DFT results

## NbNi₆Si (P6̄m2, No. 187), constrained to the NbNi₆Ga lattice
r2SCAN+rVV10 results
density of states within about 0.2 eV of the Fermi level: 0.407 states/eV per atom

## Y₂CuZnAs₂O₂ (P4̄m2, No. 115), under biaxial strain of +0.8% in the (110) plane
PBEsol results
density of states within about 0.2 eV of the Fermi level: 0.189 states/eV per atom
energy relative to the unstrained cell: 0.998 meV/atom
mean in-plane stress, positive in tension: 1.199 GPa

## Hf2VMoGa2 (P-4m2)
r2SCAN results
density of states within about 0.2 eV of the Fermi level: 0.578 states/eV per atom

## BaRhSi3 (I4mm)
r2SCAN results
density of states within about 0.2 eV of the Fermi level: 0.365 states/eV per atom
Drude plasma energy (mean over directions): 4.059 eV
Drude plasma energy (in the basal plane): 4.007 eV
Drude plasma energy (along c): 4.160 eV
resistivity times mean free path, ρλ (mean over directions): 19.50 10⁻¹⁶ Ω m²
resistivity times mean free path, ρλ (in the basal plane): 19.76 10⁻¹⁶ Ω m²